r2SCAN+rVV10 run on hexagonal SnGaRb (space group No. 194) finished: relative energy of the half-Heusler phase = 311 meV atom⁻¹